Calculated properties

With r²SCAN, we obtain for Mg2TaNi3Sb3 (Cc) a bulk modulus B0 of 112 GPa. With r2SCAN+rVV10, we obtain for C22H20N2O8 (P-1) a bulk modulus B0 of 18 GPa. Calculations on Y2MgAl3 (P63/mmc) with r²SCAN yield a bulk modulus B0 of 72 GPa. Calculations on LuMo6Se8 (R-3) with r²SCAN yield a bulk modulus B0 of 82 GPa. Calculations on TaAl10 (Fd-3m) with r²SCAN yield a bulk modulus B0 of 95 GPa. With r²SCAN, we obtain for YV2Al4 (I4/mmm) a bulk modulus B0 of 102 GPa. With r²SCAN, we obtain for CuAgIn (Ima2) a bulk modulus B0 of 93 GPa. With r2SCAN+U, we obtain for Cr2O(PO4)2 (Pnma) a bulk modulus B0 of 89 GPa. With r2SCAN+rVV10, we obtain for zinc molybdate (ZnMoO4) (C2/c) a bulk modulus B0 of 66 GPa. With r²SCAN, we obtain for KNa2P3O6N3H3·2H2O (P-1) a bulk modulus B0 of 33 GPa. Calculations on Ti6CrCo5 (Cmmm) with r²SCAN yield a bulk modulus B0 of 161 GPa. With r²SCAN, we obtain for CaLa2GaO (P4/mmm) a bulk modulus B0 of 67 GPa.